formula; system; method; remark; Ti 2p3/2 core-level binding energy (CLBE, Fermi-level reference, aligned to one measured peak) [eV]
pristine TiN(100); "surface Ti atom (bonded to 5 N, and to Cl of the adsorbate; level with the adsorbate-free surface's top heavy atom; one of 2 alike) beside the adsorbed product of the step TiCl4 → TiCl3* + Cl*, adsorbate coverage of 0.86 per nm²"; RPBE ΔSCF on r²SCAN+rVV10 geometries; "its lab check passed, but had no case like this; not fully relaxed in its magnetic state; its calibration, in a metal, may not carry over; the product may have lower forms"; 454.85